With r2SCAN + spin-orbit coupling, we obtain for AgGaP$_{2}$Se$_{6}$ in Pbca, No. 61 an energy separation of the spin-split valence bands of 0.00 meV, a coefficient α of the SOC-induced valence-band spin splitting of 0.00 eV Å, a conduction-band spin splitting of 0.00 meV and a SOC-induced spin-splitting parameter α (conduction band) of 0.00 eV Å. With r2SCAN + spin-orbit coupling, we obtain for Tl$_{4}$HgI$_{6}$ (thallium mercury iodide) in P4/mnc, No. 128 an energy separation of the spin-split valence bands of 0.00 meV, a coefficient α of the SOC-induced valence-band spin splitting of 0.00 eV Å, a conduction-band spin splitting of 0.00 meV and a SOC-induced spin-splitting parameter α (conduction band) of 0.00 eV Å. Calculations on CuAuSe2S2 in P21/m with r2SCAN + spin-orbit coupling yield an energy separation of the spin-split valence bands of 0.00 meV, a coefficient α of the SOC-induced valence-band spin splitting of 0.00 eV Å, a conduction-band spin splitting of 0.00 meV and a SOC-induced spin-splitting parameter α (conduction band) of 0.00 eV Å. Calculations on P$_{2}$N$_{6}$H$_{10}$S in P2$_{1}$/c, No. 14 with r2SCAN + spin-orbit coupling yield an energy separation of the spin-split valence bands of 0.00 meV, a coefficient α of the SOC-induced valence-band spin splitting of 0.00 eV Å, a conduction-band spin splitting of 0.00 meV and a SOC-induced spin-splitting parameter α (conduction band) of 0.00 eV Å. Calculations on C18H26N2O14S2 in P-1 with r2SCAN + spin-orbit coupling yield an energy separation of the spin-split valence bands of 0.00 meV, a coefficient α of the SOC-induced valence-band spin splitting of 0.00 eV Å, a conduction-band spin splitting of 0.00 meV and a SOC-induced spin-splitting parameter α (conduction band) of 0.00 eV Å. Calculations on Sc$_{2}$MoO$_{6}$ (scandium molybdenum oxide) in P4$_{2}$/mnm, No. 136 with r2SCAN + spin-orbit coupling yield an energy separation of the spin-split valence bands of 0.00 meV, a coefficient α of the SOC-induced valence-band spin splitting of 0.00 eV Å, a conduction-band spin splitting of 0.00 meV and a SOC-induced spin-splitting parameter α (conduction band) of 0.00 eV Å. With r2SCAN + spin-orbit coupling, we obtain for YVSeS$_{3}$ in P$\bar{1}$, No. 2 an energy separation of the spin-split valence bands of 0.00 meV, a coefficient α of the SOC-induced valence-band spin splitting of 0.00 eV Å, a conduction-band spin splitting of 0.00 meV and a SOC-induced spin-splitting parameter α (conduction band) of 0.00 eV Å. With r2SCAN + spin-orbit coupling, we obtain for ordered Mg$_{0.5}$Zn$_{0.5}$TiO$_{3}$ in C2/c, No. 15 an energy separation of the spin-split valence bands of 0.00 meV, a coefficient α of the SOC-induced valence-band spin splitting of 0.00 eV Å, a conduction-band spin splitting of 0.00 meV and a SOC-induced spin-splitting parameter α (conduction band) of 0.00 eV Å. With r2SCAN + spin-orbit coupling, we obtain for C$_{3}$H$_{15}$Mo$_{3}$N$_{3}$S$_{4}$ in P$\bar{1}$, No. 2 an energy separation of the spin-split valence bands of 0.00 meV, a coefficient α of the SOC-induced valence-band spin splitting of 0.00 eV Å, a conduction-band spin splitting of 0.00 meV and a SOC-induced spin-splitting parameter α (conduction band) of 0.00 eV Å. With r2SCAN + spin-orbit coupling, we obtain for BiCdS$_{2}$Br in C2/m, No. 12 an energy separation of the spin-split valence bands of 0.00 meV, a coefficient α of the SOC-induced valence-band spin splitting of 0.00 eV Å, a conduction-band spin splitting of 0.00 meV and a SOC-induced spin-splitting parameter α (conduction band) of 0.00 eV Å. Calculations on Mg2ZnCrN4 in I-42m with r2SCAN + spin-orbit coupling yield an energy separation of the spin-split valence bands of 2 meV, a conduction-band spin splitting of 0.00 meV and a SOC-induced spin-splitting parameter α (conduction band) of 0.05 eV Å. With r2SCAN + spin-orbit coupling, we obtain for BaWS$_{4}$ (barium tungsten sulfide) in P2$_{1}$/c, No. 14 an energy separation of the spin-split valence bands of 0.00 meV, a coefficient α of the SOC-induced valence-band spin splitting of 0.00 eV Å, a conduction-band spin splitting of 0.00 meV and a SOC-induced spin-splitting parameter α (conduction band) of 0.00 eV Å.